Relaxed structures from a DFT study of interstitial O near the interface of amorphous HfO2 on amorphous InGa3Zn2O8

They can include metastable forms and reference structures, such as a clean host or a free molecule. Learned potentials proposed many of the starting structures, and made any amorphous part.

A periodic cell (Ga60Hf80In20O321Zn40, charge +1, net moment 1 μB), relaxed in HSE06:
521
Lattice="11 11 0 -11 11 0 0 0 25.96" pbc="T T T"
O -4.772 8.413 0.013
O 6.242 8.406 0.015
Ga 0.82 4.865 0.091
Ga 0.851 15.846 0.16
O 0.575 1.289 0.337
O 0.637 12.341 0.411
Ga -9.219 9.339 0.548
Ga 1.779 9.377 0.547
O 4.5 5.756 0.658
O -6.705 10.958 0.66
O 4.294 10.991 0.662
O 4.486 16.741 0.735
O -0.762 5.865 0.894
O 0.427 8.136 0.851
O -7.591 8.437 0.913
O 3.427 8.471 0.859
Zn -6.249 12.864 0.947
O -0.748 16.841 0.932
O 0.46 19.082 0.854
Zn 4.769 12.89 0.997
In -1.277 2.417 1.064
In -1.237 13.417 1.102
O 7.705 9.948 1.297
O -3.295 9.963 1.284
O 1.785 5.526 1.562
O -3.836 5.829 1.684
Zn -3.719 11.835 1.687
Zn 7.289 11.829 1.711
O 1.8 16.498 1.659
O -3.847 16.834 1.685
Zn -3.956 7.969 1.76
Zn 7.038 7.95 1.778
In -1.227 9.79 1.82
In 9.761 9.779 1.83
O -9.993 10.342 1.939
O 1.054 10.37 1.964
Zn -5.322 15.544 1.961
Ga -6.508 9.747 2.087
Ga 4.492 9.765 2.083
Ga -9.651 12.237 2.092
O -7.905 12.99 2.102
O -4.811 13.602 2.118
O 6.242 13.626 2.13
Zn 5.669 15.58 2.056
Ga 0.494 6.773 2.225
Ga 1.413 12.279 2.159
O 3.16 13.021 2.2
O 0.535 2.969 2.31
In 3.457 6.779 2.304
Ga 0.485 17.752 2.26
O -2.044 7.781 2.353
O 0.588 14.006 2.426
In 3.441 17.753 2.447
O -2.034 18.748 2.365
Zn 2.477 3.813 2.487
Ga -2.131 5.672 2.51
O -1.666 11.844 2.481
O 9.323 11.853 2.475
O -2.089 14.732 2.518
Ga -2.133 16.619 2.519
O -2.01 3.757 2.598
Zn 2.595 14.835 2.706
O 5.182 8.038 2.877
O -5.791 8.063 2.858
O -5.242 11.043 2.993
O 5.772 11.027 2.976
O 1.748 7.817 3.092
O 4.136 4.887 3.176
O 1.693 18.823 3.153
O 4.206 15.903 3.368
O -0.428 5.811 3.503
O -7.688 10.14 3.452
O 3.347 10.146 3.478
Zn -3.457 13.919 3.544
Zn -7.027 11.991 3.622
Zn 7.554 13.919 3.587
O -0.442 16.788 3.551
Ga -9.52 9.629 3.724
Ga 1.526 9.614 3.725
Zn 4.043 11.988 3.717
Ga -0.034 4.011 3.758
Ga 0.138 15.065 3.901
O -0.706 9.61 3.965
O -0.739 20.603 3.976
O -9.865 11.719 4.061
O 1.181 11.727 4.1
O -2.827 6.057 4.293
O -2.865 17.004 4.311
O 1.75 4.197 4.394
In -1.99 7.969 4.503
Ga 6.713 10.575 4.463
Ga -4.275 10.661 4.486
In -0.905 11.766 4.499
In 10.052 11.755 4.51
In -1.986 18.913 4.503
O 1.873 15.291 4.574
Ga 5.4 7.784 4.741
Ga -5.575 7.859 4.712
O 7.042 8.807 4.7
O -3.944 8.895 4.721
Ga 3.276 5.019 4.816
O 3.439 6.837 4.909
O 3.477 17.901 4.88
O -0.792 2.927 5.035
O -2.947 11.892 4.998
O 8 11.864 4.968
O -0.769 13.945 5.043
O -4.391 14.518 5.057
O 6.617 14.566 5.082
O -7.372 12.951 5.203
Ga 3.448 16.053 5.157
O 3.688 12.951 5.285
Ga -3.776 5.192 5.556
O 1.6 9.209 5.57
Ga -3.811 16.143 5.583
O 1.594 20.295 5.588
O -5.101 6.43 5.727
O 5.844 6.358 5.798
O 5.819 11.156 5.966
O -5.164 11.312 5.978
In -9.121 12.184 5.996
In 1.911 12.239 6.03
Zn -5.769 13.504 5.997
Ga 2.75 19.02 6.123
Ga 2.74 7.955 6.174
Zn 5.078 13.905 6.153
O -6.435 8.689 6.335
O 4.066 4.328 6.431
O 4.55 8.603 6.389
O -1.281 7.89 6.453
O -1.304 18.868 6.461
O -0.2 0.307 6.566
O -0.173 11.306 6.561
Zn 0.008 9.305 6.665
Zn -0.011 20.29 6.694
Ga -0.508 3.402 6.785
Ga 7.379 12.004 6.755
Ga -3.446 12.08 6.822
Ga -0.558 14.356 6.813
O 4.079 15.521 6.822
Ga 4.713 10.305 7.13
Ga -6.253 10.363 7.104
O 1.11 2.641 7.283
O -0.4 5.142 7.306
O -3.011 5.17 7.255
O 1.06 13.632 7.322
O -0.494 16.105 7.309
O -3.1 16.151 7.316
O 3.493 4.896 7.445
Zn -5.342 7.227 7.421
O -7.963 11.002 7.383
O 3.005 10.951 7.379
Zn 5.616 7.155 7.509
O 6.334 13.289 7.547
O -1.85 2.349 7.599
Ga -1.836 6.585 7.618
O -4.637 13.3 7.581
O -1.894 13.267 7.602
Ga -1.893 17.575 7.633
O 2.046 18.396 7.697
O 2.053 7.457 7.797
O -2.647 10.704 7.816
O 8.303 10.748 7.803
Ga -1.023 11.559 8.246
Ga 9.896 11.67 8.19
Zn 0.964 5.891 8.332
O -3.599 7.616 8.253
O 7.386 7.612 8.279
Zn 0.918 16.867 8.261
O -5.193 10.386 8.578
O 5.781 10.374 8.604
O 0.426 20.766 8.65
In -3.283 3.584 8.65
O 0.373 9.834 8.676
In -3.292 14.574 8.718
Ga 4.225 15.659 8.755
O -6.455 6.633 8.889
Ga -3.547 9.384 8.87
Ga 7.452 9.398 8.871
Ga -8.793 10.307 8.886
Ga 2.191 10.326 8.914
Zn 1.786 2.61 9.01
Zn 1.78 13.66 9.03
O 4.584 6.62 9.089
O 3.78 13.872 9.143
O -0.788 6.891 9.227
Zn -5.489 12.458 9.187
Zn 5.468 12.549 9.171
O -7.194 13.809 9.216
O -0.796 17.878 9.205
Ga 2.846 18.363 9.44
Ga 4.186 4.62 9.51
Ga 2.867 7.411 9.527
O 6.04 15.62 9.531
O -7.529 9.15 9.559
O 3.47 9.194 9.611
O 2.359 16.448 9.591
O 2.343 5.513 9.749
O -4.902 15.602 9.849
Ga -0.285 8.699 10.036
O -9.052 11.742 9.961
O 1.956 11.774 9.971
O 9.914 11.996 10.03
Ga -0.263 19.67 10.005
O -2.057 9.304 10.149
O 8.972 9.319 10.124
O -1.077 11.98 10.063
O -3.807 13.015 10.091
O 7.185 13.053 10.073
In -4.659 6.622 10.18
In 6.399 6.687 10.283
O -2.119 4.151 10.432
O -2.103 15.152 10.45
O -4.578 8.826 10.491
O 6.463 8.868 10.516
O 1.333 7.88 10.632
O 1.346 18.825 10.606
Ga -1.441 5.861 10.685
Ga -6.153 9.842 10.701
Ga 4.887 9.906 10.694
Ga -1.413 16.859 10.685
O 1.233 3.123 10.786
O -6.17 11.657 10.784
O 4.844 11.724 10.772
O 1.135 14.133 10.773
Ga -2.674 11.927 11.037
Ga 8.315 11.953 11.007
Zn -10.522 11.426 11.126
O -2.85 6.844 11.185
Zn 0.511 11.462 11.174
In -7.691 12.958 11.198
In 3.319 12.999 11.205
O -2.778 17.882 11.226
Ga 1.852 15.796 11.41
O 3.703 4.149 11.486
Ga 1.849 4.8 11.515
Zn 7.239 14.48 11.538
Zn -3.794 14.489 11.551
O -0.043 5.279 11.714
Ga -3.053 8.799 11.697
Ga 8.007 8.844 11.704
O 3.546 15.017 11.687
O -0.002 16.318 11.7
O -5.889 6.655 11.857
O 0.076 9.62 11.882
O 0.102 20.602 11.861
In -0.715 3.138 12.012
O 5.156 6.721 11.955
In -0.727 14.149 12.041
O -3.285 10.678 12.231
O 7.72 10.711 12.21
O -6.521 9.323 12.399
O 4.549 9.412 12.409
Ga 1.122 8.064 12.518
O -2.656 13.113 12.505
O 8.388 13.122 12.486
Ga 4.735 16.051 12.532
Ga 1.153 19.033 12.5
Ga 4.801 5.104 12.593
O 0.057 1.324 12.812
O 2.112 6.345 12.832
O -0.02 12.311 12.843
O 2.126 17.323 12.827
O 2.795 11.946 12.909
O -8.106 11.994 12.963
O -4.759 15.093 13.037
O 6.234 15.104 12.971
Zn -5.309 8.03 13.194
Zn 5.737 8.136 13.239
O 1.44 3.785 13.297
O 1.298 14.729 13.342
O -0.413 7.394 13.406
O -3.408 8.229 13.378
O 7.642 8.292 13.389
O -0.387 18.406 13.411
Zn -0.635 10.438 13.482
Zn 10.426 10.431 13.475
Zn 3.442 10.236 13.632
Zn -7.53 10.219 13.653
O -1.281 15.202 13.817
O -1.179 4.123 13.855
Hf 0.265 5.532 13.892
Hf 0.264 16.52 13.875
Hf 1.616 1.996 14.099
O 2.11 8.626 14.067
Hf -3.577 11.815 14.103
Hf 7.432 11.803 14.097
Hf 1.576 12.954 14.108
O 2.11 19.615 14.071
O 4.274 5.226 14.389
O 4.316 16.244 14.373
Zn -2.085 7.452 14.541
Zn -2.049 18.479 14.544
Hf 3.187 6.941 14.721
O 8.955 10.695 14.721
O -5.257 13.017 14.748
O 5.745 13.021 14.716
Hf 3.183 17.921 14.715
O -2.081 10.686 14.755
O -6.076 7.932 14.975
O 4.93 7.938 14.989
Hf 5.752 15.012 15.044
O -10.451 10.791 15.067
O 0.528 10.787 15.067
Hf -5.283 14.999 15.089
O -4.875 10.609 15.271
O 6.144 10.613 15.271
O -2.511 13.14 15.342
O 8.488 13.13 15.338
O 1.667 5.692 15.378
O 1.668 16.674 15.371
O -7.704 10.579 15.538
O 3.3 10.586 15.53
O 3.05 13.446 15.495
O -7.931 13.461 15.513
O -3.651 5.042 15.586
O -0.923 5.944 15.615
O -3.691 16.049 15.62
O -0.92 16.951 15.615
O 0.446 2.201 15.746
Hf -1.848 4.075 15.827
O 0.427 13.185 15.769
Hf -1.873 15.099 15.811
Hf -1.048 11.853 16.116
Hf 9.974 11.852 16.098
Hf -6.385 11.962 16.134
Hf 4.61 11.983 16.112
O -3.043 7.878 16.168
Hf -9.426 9.449 16.161
Hf 1.57 9.461 16.163
O -3.034 18.894 16.164
Hf -4.831 8.851 16.429
Hf 6.178 8.86 16.445
O 2.713 7.686 16.604
O 2.709 18.671 16.605
O -0.002 8.105 16.714
O -0.002 19.103 16.715
O 5.424 14.955 17.033
O -0.033 4.113 17.065
Hf 0.682 6.201 17.093
O -5.599 14.958 17.069
O -0.044 15.115 17.055
Hf 0.681 17.196 17.08
Hf 1.846 2.985 17.165
Hf 1.836 13.99 17.151
O -0.892 10.381 17.506
O 10.114 10.383 17.488
O -5.511 7.183 17.563
O 5.494 7.182 17.566
O -5.038 12.207 17.621
O 5.949 12.204 17.611
O -2.549 4.274 17.731
Hf -1.866 8.492 17.747
O -2.551 15.273 17.729
Hf -1.86 19.492 17.748
Hf -4.147 5.614 17.811
Hf -4.148 16.612 17.824
O -1.453 1.839 17.869
O -6.064 9.716 17.904
O -3.515 9.684 17.901
O 4.946 9.706 17.922
O 7.494 9.693 17.91
O -8.842 10.072 17.905
O 2.15 10.097 17.898
O -1.467 12.833 17.889
O -7.493 12.859 17.893
O 3.502 12.874 17.881
O 2.181 4.828 18.012
O 2.174 15.828 18.011
Hf -7.316 8.078 18.437
Hf 3.693 8.071 18.437
O 1.065 1.762 18.556
O 1.06 12.784 18.561
O -2.758 6.839 18.691
O -2.754 17.843 18.689
Hf -5.719 13.828 18.818
Hf 5.277 13.833 18.796
Hf -0.934 3.646 18.912
O -0.243 5.756 18.92
Hf -0.935 14.646 18.905
O -0.241 16.762 18.914
O 1.661 7.505 18.985
O 1.663 18.513 18.996
Hf -4.592 10.929 19.21
Hf 6.408 10.936 19.213
Hf 10.076 11.415 19.24
Hf -0.93 11.418 19.256
Hf -8.317 11.484 19.315
Hf 2.672 11.502 19.311
O -4.902 15.744 19.448
O 6.103 15.74 19.433
O -0.867 8.426 19.546
O -0.861 19.436 19.549
O 3.836 6.435 19.662
O 3.835 17.437 19.662
O -4.082 13.088 19.809
O 6.91 13.086 19.794
Hf 1.782 5.616 19.921
Hf 1.779 16.623 19.918
O -6.364 11.929 19.989
O 4.624 11.933 19.981
O -7.731 9.414 20.093
O 3.267 9.413 20.081
O -2.643 10.801 20.108
O 8.366 10.806 20.113
O -10.226 10.787 20.179
O 0.777 10.782 20.172
O 0.747 3.884 20.317
O -2.124 4.519 20.294
O 0.733 14.899 20.327
O -2.126 15.523 20.283
O -1.113 2.071 20.436
Hf -1.547 6.506 20.449
O -6.814 14.437 20.434
O 4.191 14.441 20.426
Hf -1.537 17.504 20.446
Hf 0.963 8.77 20.498
O -1.121 13.076 20.453
Hf 0.964 19.771 20.513
O -4.868 9.741 20.911
O 6.142 9.755 20.922
O -8.618 12.58 21.127
O 2.363 12.596 21.128
Hf 4.735 5.324 21.178
Hf 4.724 16.324 21.178
O 0.403 6.79 21.268
O -2.949 7.691 21.327
Hf -3.41 14.277 21.277
Hf 7.564 14.283 21.264
O 0.406 17.792 21.271
O -2.937 18.695 21.322
Hf 0.578 2.257 21.503
Hf 0.566 13.286 21.526
O 2.656 5.602 21.743
O 2.654 16.598 21.743
Hf 4.374 9.063 21.847
Hf -2.918 9.635 21.795
Hf 8.101 9.638 21.801
Hf -6.628 9.048 21.865
O -0.748 9.473 21.924
O -0.735 20.466 21.939
O -4.385 4.922 21.987
O -5.726 7.182 22.006
O 5.279 7.192 21.997
Hf -6.782 13.001 21.995
Hf 4.203 13.01 21.989
O -4.372 15.919 21.985
O 2.273 8.451 22.127
O 2.278 19.439 22.141
O -1.893 5.736 22.509
O -6.751 10.961 22.532
O 4.235 10.976 22.521
O -4.777 13.158 22.512
O 6.209 13.158 22.505
O -1.873 16.728 22.499
O -2.322 2.79 22.888
Hf -3.795 6.699 22.947
O -2.303 13.799 22.91
O -6.772 14.964 22.887
O 4.222 14.968 22.893
Hf -3.772 17.692 22.935
O 0.479 3.437 23.104
Hf 1.621 6.787 23.053
O 0.489 14.458 23.129
Hf 1.624 17.77 23.067
O 0.436 0.915 23.213
O 0.417 11.936 23.235
O -3.892 8.747 23.446
O 7.136 8.735 23.459
O 8.666 10.746 23.494
O -2.354 10.754 23.477
Hf -0.361 10.157 23.722
Hf -0.341 21.145 23.742
Hf -1.332 4.32 23.794
Hf -1.324 15.341 23.83
O 0.346 8.229 23.977
O -6.757 8.913 24.013
O 4.243 8.94 23.987
O -7.835 12.7 24.027
O 3.167 12.717 24.021
O 0.343 19.208 23.982
O 5.779 5.978 24.43
O 3.076 6.357 24.391
Hf -3.899 13.228 24.406
Hf 7.082 13.221 24.397
O 3.078 17.346 24.41
O 0.266 5.797 24.452
O -5.239 5.967 24.466
O 0.29 16.786 24.496
Hf -7.076 10.849 24.558
Hf 3.928 10.874 24.556
Hf 1.261 2.153 24.652
O -4.923 11.334 24.712
O 6.083 11.321 24.694
Hf 1.27 13.158 24.677
O -2.581 17.713 24.743
Hf 4.114 4.487 24.758
O -2.613 6.755 24.752
Hf 4.122 15.479 24.771
O -2.977 3.978 24.976
O -9.074 10.294 24.969
O 1.926 10.335 24.97
O -2.983 14.985 24.985
Hf -3.524 9.936 25.119
Hf 7.488 9.934 25.127
Hf 4.627 7.468 25.287
O 2.304 3.814 25.447
Hf -6.401 7.449 25.356
Hf -0.84 7.373 25.361
O -5.59 14.034 25.407
O 5.413 14.016 25.408
Hf -0.822 18.353 25.383
O -0.349 3.486 25.494
O -1.418 9.434 25.475
O -0.337 14.486 25.522
O 2.315 14.815 25.467
O -1.407 20.415 25.498
Zn -3.781 5.515 25.773
Zn -3.784 16.529 25.769
O 8.194 12.346 25.897
O -2.785 12.356 25.898
